DFT-r2SCAN predicts that intermetallic Ti$_{2}$Zn$_{3}$In$_{3}$ (Pmmm, orthorhombic) has a maximum ρλ over the transport axes of 19.3 ×10⁻¹⁶ Ω m².
DFT-r2SCAN predicts that intermetallic Sr$_{6}$Ag$_{5}$Au (Cmmm, orthorhombic) has a maximum ρλ over the transport axes of 13.1 ×10⁻¹⁶ Ω m².
DFT-r2SCAN predicts that intermetallic Ca$_{3}$Ag$_{4}$In$_{4}$ (Immm, orthorhombic) has a maximum ρλ over the transport axes of 22.2 ×10⁻¹⁶ Ω m².
DFT-r2SCAN gives the zirconium cobalt arsenide Zr$_{2}$CoAs (P2$_{1}$/m, monoclinic) a maximum ρλ over the transport axes of 29.6 ×10⁻¹⁶ Ω m².
DFT-r2SCAN gives MgCoRh2N (P4/mmm) a maximum ρλ over the transport axes of 30.5 ×10⁻¹⁶ Ω m².
DFT-r2SCAN gives ScZr₂AuN (P4/mmm, no. 123) a maximum ρλ over the transport axes of 40.9 ×10⁻¹⁶ Ω m².
DFT-r2SCAN predicts that Ba3PtGe3 (C2/m) has a maximum ρλ over the transport axes of 137 ×10⁻¹⁶ Ω m².
r2SCAN+rVV10 predicts that Y$_{6}$InGe$_{2}$Se$_{3}$ (C2/m, monoclinic) has a maximum ρλ over the transport axes of 71.8 ×10⁻¹⁶ Ω m².
DFT-r2SCAN gives intermetallic NiCu$_{3}$ (Pmmn, orthorhombic) a maximum ρλ over the transport axes of 10.3 ×10⁻¹⁶ Ω m².
DFT-r2SCAN predicts that intermetallic Cu$_{3}$Au$_{2}$Al (Cmmm, orthorhombic) has a maximum ρλ over the transport axes of 10.5 ×10⁻¹⁶ Ω m².
r2SCAN+rVV10 predicts that intermetallic BaCa$_{3}$Pt (I4mm, tetragonal) has a maximum ρλ over the transport axes of 93.0 ×10⁻¹⁶ Ω m².
DFT-r2SCAN gives intermetallic La$_{3}$Mg$_{11}$ (Immm, orthorhombic) a maximum ρλ over the transport axes of 38.0 ×10⁻¹⁶ Ω m² and a spin polarization of the current of 21 %.
DFT-r2SCAN predicts that intermetallic Y$_{12}$Ni$_{5}$In (Immm, orthorhombic) has a maximum ρλ over the transport axes of 37.5 ×10⁻¹⁶ Ω m².
DFT-r2SCAN gives Y$_{4}$N$_{3}$S (P6$_{3}$/mmc, hexagonal) a maximum ρλ over the transport axes of 219 ×10⁻¹⁶ Ω m².
DFT-r2SCAN gives intermetallic YCoSn$_{2}$ (Immm, orthorhombic) a maximum ρλ over the transport axes of 95.8 ×10⁻¹⁶ Ω m².
DFT-r2SCAN predicts that the scandium manganese gallium carbide Sc$_{4}$Mn$_{2}$Ga$_{3}$C$_{3}$ (C2/c, monoclinic) has a maximum ρλ over the transport axes of 393 ×10⁻¹⁶ Ω m².